Computed values

formula  theory  remark  φ$_{Bn}$ [eV]  φ$_{Bp}$ [eV]
TiSi deposited on Si(111), with interfacial Ca  r²SCAN with HSE06 band edges  this method failed its lab check  0.46  0.66
YPd$_3$ deposited on 6H-SiC(0001)  r²SCAN with HSE06 band edges  this method failed its lab check  1.34  1.57